Ga2(BO3)F3 (No. 159) / DFT-HSE06 / calculated band gap: 6.38 eV
tantalum boride (Ta4B7) (No. 187) / DFT-PBE / calculated band gap: 0.00 eV
Pd2BrCl3 (No. 1) / DFT-HSE06 / calculated band gap: 2.15 eV
LaWO3N (No. 9) / r2SCAN+rVV10 / calculated band gap: 3.10 eV
rubidium nickel manganese oxide (Rb6Ni5Mn6O23) (No. 1) / r2SCAN+U / calculated band gap: 0.30 eV
CsInSn2Se6 (P1) / HSEsol / calculated band gap: 2.25 eV; vs expt.: CsInSn2Se6 (trigonal): band gap = 1.78 eV
Cs2CuFeO4 (I-4) / r2SCAN+U / calculated band gap: 0.00 eV
cesium bismuth oxide (CsBiO3) (No. 163) / DFT-HSE06 / calculated band gap: 2.42 eV
Rb2Ba(O2)2 (No. 122) / DFT-r2SCAN / calculated band gap: 2.74 eV
LaBiO2Te (I4mm) / DD-r2SCANH with spin-orbit coupling / calculated band gap: 1.26 eV
cesium nickel chloride (Cs2NiCl6) (No. 225) / DD-r2SCANH with spin-orbit coupling / calculated band gap: 2.90 eV
cesium tellurate (Cs2TeO4) (No. 62) / HSEsol / calculated band gap: 4.98 eV